Calculated properties

r2SCAN+rVV10 predicts that a surface Cu atom (bonded to 9 Cu, and to Bi of the adsorbate; level with the adsorbate-free surface's top heavy atom; one of 3 alike) beside reacted BiCl3 (split into Bi (on Cu) and 3 × Cl (on Cu)) on adsorbate-free Cu(111) (coverage 1.14 per nm²) (remark: other products may be lower) has a smallest bond length d(Cu–Cu) of 2.44 angstrom, a d_max(Cu–Cu) of 2.61 angstrom and a Cu–Bi(ads) bond length of 2.59 angstrom.